Simulation summary

Q: What does PBEsol give for eta carbide (Fe2C) (AFM, alternating (100) planes)?
A: The near-Fermi-level density of states (DOS, window half-width ≈ 0.2 eV) is 1.564 states/eV per atom, the largest local spin magnetic moment μ_spin is 0.633 μ_B and the E − EFM (reference started ferromagnetic) is 127.4 meV per Fe atom.